DFT results

Calculations on the reaction [C4H9O3P]H* + MoCl5 → [C4H9O3P]MoCl4* + HCl at a full inhibitor layer of butylphosphonic acid (bound by BuPO3H2 + OH* → PC4H10O3* + H2O; 3.4 per nm²), less one molecule per cell, on non-crystalline SiO2 with 4.1 surface OH groups per square nanometer (1.45 nm² periodic slab, gas held at 10 Pa) with transition-state theory on HSE06-D3(BJ)//r2SCAN+rVV10 (remark: not checked against measurements; no saddle was found; one patch of a glass that a learned potential made; the products lie above the transition state; the slab has a lower form; with estimated vibrations) yield a log10 of the reaction probability per collision (400 °C) of -0.1.
Calculations on the reaction C5H7O2* + H2 → Hacac + H* at a full inhibitor layer of acetylacetone (enol) (bound by Hacac + OH* → C5H7O2* + H2O; 3.3 per nm²) on non-crystalline HfO2 with 6.7 surface OH groups per square nanometer (1.19 nm² periodic slab, gas held at 10 Pa) with transition-state theory on r2SCAN+rVV10 (remark: this method missed its lab check on layers' densities and losses; a lower path may exist; no saddle was found; one patch of a glass that a learned potential made) yield a log10 of the reaction probability per collision (250 °C) of -20.9.